Simulation summary

rev-vdW-DF2 predicts that the band of the rock of CH3 bonded to N (mixed with the antisymmetric deformation of CH3 bonded to N; the highest in wavenumber of 3 such; 2 modes per cell) at the reacting site after the step O-SiMe3* + ZrCp(NMe2)3 → O-Zr(C5H5)(NMe2)2* + SiMe3(NMe2) (earlier: SiMe3(NMe2) binds at O-H and loses NMe2 as HNMe2) on α-cristobalite SiO2(101) with 4.9 single silanols per nm² (1.6 nm² cell) (remark: such values missed their lab check in r2SCAN+rVV10; the product may have lower forms) has a harmonic band position averaged over modes with intensities as weights of 1223 cm-1. r²SCAN+rVV10 predicts that the band of the antisymmetric deformation of CH3 bonded to Si (2 modes per cell) at the reacting site after the step SiHMe3 → SiMe3* + H* on clean Mo(110) (A$_{cell}$ = 1.1 nm²) (remark: such values missed their lab check in r2SCAN+rVV10; the product may have lower forms) has a harmonic band position averaged over modes with intensities as weights of 1440 cm-1 and a harmonic wavenumber after deuteration (H → D) of 1041 cm-1. PBEsol predicts that the band of the bend of GeH bonded to B and two Ge (mixed with the rock of BH2 bonded to two Ge; the higher in wavenumber of 2 such; one mode per cell) at the reacting site after the step BH3(g) → BH2* + H* (at the two atoms of one dimer (bare Ge and bare Ge)) on clean Ge(001)-2×1 (2.6 nm² cell) (remark: other bonds also changed, which the equation doesn't show; the product may have lower forms) has a harmonic wavenumber of 514 cm-1. rev-vdW-DF2 predicts that the band of the skeletal bend at Ru bonded to six C and N (mixed with the skeletal bend at C bonded to O and Ru; skeletal bend at CH bonded to two C and Ru; one mode per cell) at the reacting site after the step Ru(chd)(CO)3 → Ru(chd)(CO)2* + CO (chd = 1,3-cyclohexadiene) on β-Si$_3$N$_4$(0001) surface terminated with 6.0 NH$_2$ and 6.0 NH per nm² (A$_{cell}$ = 1.5 nm²) (remark: such values missed their lab check in r2SCAN+rVV10; the product may have lower forms; less sure, as it couples to atoms that were held) has a harmonic wavenumber of 610 cm-1. PBEsol gives the band of the Mo-F stretch of F bonded to Mo (mixed with the Al-F stretch of F bonded to Al and Mo; one mode per cell) at the reacting site after the step MoF6 → MoF5* + F* on clean Al(111) (A$_{cell}$ = 1.1 nm²) (remark: such values missed their lab check in r2SCAN+rVV10; the product may have lower forms) a harmonic wavenumber of 627 cm-1. r²SCAN+rVV10 predicts that the band of the C-C stretch of CH3 bonded to C (mixed with the N-C stretch of CH2 bonded to C and N; the 3rd highest in wavenumber of 3 such; 2 modes per cell) at the reacting site after the step Hf(NEtMe)4 → Hf(NEtMe)3* + NEtMe* on unpassivated Si(100) reconstructed into asymmetric dimers with p(2×2) periodicity (A$_{cell}$ = 1.2 nm²) (remark: the product may have lower forms) has a harmonic band position averaged over modes with intensities as weights of 902 cm-1 and a harmonic wavenumber after deuteration (H → D) of 747 cm-1. PBEsol predicts that the band of the twist of SiH2 bonded to two O (one mode per cell) at the reacting site after the step O-SiH3* + H2O → O-SiH2(OH)* + H2 (earlier: SiH3(NiPr2) binds at O-H and loses NiPr2 as HNiPr2) on amorphous InGaZnO$_4$ slab bearing 6.9 OH per square nanometer of surface (A$_{cell}$ = 1.2 nm²) (remark: such values missed their lab check in r2SCAN+rVV10; one small patch, and a learned potential made the glass; the product may have lower forms) has a harmonic wavenumber of 696 cm-1. rev-vdW-DF2 predicts that the band of the symmetric Ru-N stretch of N bonded to two C and two Ru (mixed with the motion of the slab's own bonds; one mode per cell) at the reacting site before the step NMe2* → NMe* + CH3* (earlier: NMe2 is adsorbed alone) on clean Ru(0001) (A$_{cell}$ = 1.0 nm²) (remark: such values missed their lab check in r2SCAN+rVV10) has a harmonic wavenumber of 308 cm-1. PBEsol predicts that the band of the scissor of NH2 bonded to two Hf (one mode per cell) at the reacting site before the step N-H* + SiMe3(NMe2) → N-SiMe3* + HNMe2 on aminated monoclinic HfO2(001), with 3.8 bridging NH2 and 3.8 bridging OH per nm² (1.1 nm² cell) (remark: such values missed their lab check in r2SCAN+rVV10) has a harmonic wavenumber of 1485 cm-1. r²SCAN+rVV10 gives the band of the skeletal bend at N bonded to two C, Ga and Hf (mixed with the skeletal bend at Ga bonded to four N; one mode per cell) at the reacting site after the step Hf(NMe2)4 → Hf(NMe2)3* + NMe2* on bare GaN(10-10) (1.0 nm² cell) (remark: the product may have lower forms) a harmonic wavenumber of 480 cm-1 and a harmonic wavenumber after deuteration (H → D) of 413 cm-1. r²SCAN+rVV10 gives the band of the skeletal bend at CH bonded to two C and Rh (the 2nd highest in wavenumber of 3 such; 2 modes per cell) at the reacting site after the step RuCp2 → Ru(C5H5)* + C5H5* on clean Rh(111) (A$_{cell}$ = 1.0 nm²) (remark: such values missed their lab check in r2SCAN+rVV10; the product may have lower forms) a harmonic band position averaged over modes with intensities as weights of 603 cm-1 and a harmonic wavenumber after deuteration (H → D) of 512 cm-1. PBEsol at r²SCAN's lattice gives a Be–Fe defect pair (Be$_{Ga}$–Fe$_{Ga}$) in monoclinic gallium oxide (charge +1, at a 4-fold site of Ga and a 6-fold site of Ga, C1 symmetry, local vibrational mode: the 2nd highest of 2) (remark: its lab check passed, but had no case like this; may lie within the host's longitudinal optical band) a harmonic wavenumber of 847 cm-1. r²SCAN+rVV10 gives the band of the umbrella of CH3 bonded to Si (2 modes per cell) at the reacting site after the step SiMe3* → SiMe2* + Me* (earlier: SiMe3(NMe2) dissociates at its bond to NMe2) on bare Ir(111) (1.0 nm² cell) (remark: such values missed their lab check in r2SCAN+rVV10; the product may have lower forms) a harmonic band position averaged over modes with intensities as weights of 1245 cm-1 and a harmonic wavenumber after deuteration (H → D) of 971 cm-1. r²SCAN+rVV10 predicts that the band of the antisymmetric C-H stretch of CH3 bonded to Si (5 modes per cell) at the reacting site after the step SiMe3Cl → SiMe3* + Cl* on bare (0001) surface of α-Al$_2$O$_3$ (A$_{cell}$ = 1.4 nm²) (remark: such values missed their lab check in r2SCAN+rVV10; other bonds also changed, which the equation doesn't show; the product may have lower forms) has a harmonic band position averaged over modes with intensities as weights of 3108 cm-1, an anharmonic frequency (Morse estimate) of 2979 cm-1 and a harmonic wavenumber after deuteration (H → D) of 2298 cm-1. r²SCAN+rVV10 gives the band of the C-H stretch of CH3 bonded to N (the 5th highest in wavenumber of 6 such; one mode per cell) at the reacting site after the step Hf(NMe2)4 → Hf(NMe2)3* + NMe2* on AlN(10$\bar{1}$0), clean surface (A$_{cell}$ = 0.9 nm²) (remark: the product may have lower forms) a harmonic wavenumber of 2896 cm-1, an anharmonic frequency (Morse estimate) of 2764 cm-1 and a harmonic wavenumber after deuteration (H → D) of 2095 cm-1. HSE06 gives an O–O defect pair (O$_{Se}$–O$_{Se}$) in 2H-tungsten diselenide (2H polytype, at the measured lattice, charge 0, D3h symmetry, local vibrational mode: the 2nd highest of 4, shared by the defect's O and O) a harmonic wavenumber of 512 cm-1.